Within r2SCAN, Sc2(SO3)3 (No. 176) is found to have an in-plane electron effective mass m*_ab of 4.4 m_e and an effective electron mass in the c direction of 0.82 m_e.
Within r2SCAN+U, Eu2Co3O8 (C2/m) is found to have an effective electron mass in the b direction of 33 m_e and an effective electron mass at 30° to the [101] direction of 35 m_e.
Rb3Er(PO4)2 (No. 164) was studied in r2SCAN, where its in-plane electron effective mass m*_ab equals 0.46 m_e and its effective electron mass in the c direction equals 0.48 m_e.
Within r2SCAN+rVV10, C12H14ClN3 (No. 2) is found to have an effective electron mass at 12° to the [1−10] direction of 0.97 m_e, an effective electron mass at 5° to the [110] direction of 4.0 m_e and an electron effective mass at 4° from c* of 26 m_e.
Within r2SCAN+rVV10, Cs4H2IBr (No. 10) is found to have an electron effective mass at 3° from c* of 0.49 m_e and a m_e* perpendicular to that axis of 0.58 m_e.
Al2SeS2 (C2/m) was studied in r2SCAN+rVV10, where its effective electron mass in the b direction equals 0.57 m_e, its electron effective mass at 31° from c* equals 0.61 m_e and its effective electron mass at 15° to the [10−1] direction equals 0.76 m_e.
strontium hydroxide bromide (Sr(OH)Br) (No. 12) was studied in r2SCAN, where its effective electron mass in the b direction equals 0.37 m_e, its electron effective mass at 36° from the normal to the bc plane equals 0.39 m_e and its effective electron mass at 36° to the c direction equals 0.40 m_e.
the sodium bismuth gold oxide Na2Bi5AuO11 (No. 127) was studied in r2SCAN, where its in-plane electron effective mass m*_ab equals 0.56 m_e and its effective electron mass in the c direction equals 0.44 m_e.
Within r2SCAN, the lithium copper zirconium selenide LiCuZrSe3 (No. 11) is found to have an effective electron mass in the b direction of 0.31 m_e, a m_e* (2° from [100]) of 0.45 m_e and an electron effective mass at 2° from c* of 5.0 m_e.
Within r2SCAN, the barium bismuth oxide Ba3Bi2O6 (No. 139) is found to have an in-plane electron effective mass m*_ab of 0.43 m_e and an effective electron mass in the c direction of 14 m_e.
Within r2SCAN+U, the cesium silver iron fluoride Cs2AgFe3F12 (No. 2) is found to have an effective electron mass in the c direction of 3.5 m_e and an effective electron mass at 18° to the b* axis of 28 m_e.
C6H9N3S3 (No. 176) was studied in r2SCAN+rVV10, where its in-plane electron effective mass m*_ab equals 1.9 m_e and its effective electron mass in the c direction equals 3.0 m_e.
Within r2SCAN, LiLaGeO4 (No. 60) is found to have an effective electron mass in the b direction of 0.55 m_e, an electron effective mass along a of 0.59 m_e and an effective electron mass in the c direction of 0.66 m_e.
Within r2SCAN, the sodium silver fluoride Na3Ag5F8 (No. 166) is found to have an in-plane electron effective mass m*_ab of 0.52 m_e and an effective electron mass in the c direction of 0.51 m_e.
Within r2SCAN, silver aluminate (AgAlO2) (No. 160) is found to have an in-plane electron effective mass m*_ab of 0.55 m_e and an effective electron mass in the c direction of 0.25 m_e.
Within r2SCAN, BaPtS3 (P63/mmc) is found to have an in-plane electron effective mass m*_ab of 0.51 m_e and an effective electron mass in the c direction of 0.38 m_e.